formula & system & functional & remark & log10 of the reactive uptake coefficient at 300 °C, excluding site blocking by the layer \\
\hline
the reaction HCHO* → CH2* + O* on Mo(110) precovered with 1.8 CH2CHCHCH2 per nm² & 1.12 nm² cell & harmonic transition-state theory on optB88-vdW//rev-vdW-DF2 & the same calculation in rev-vdW-DF2 missed its lab check on clean surfaces' barriers; the layer has a lower arrangement that the search missed; any barrier to entering the layer is left out & 0.0 \\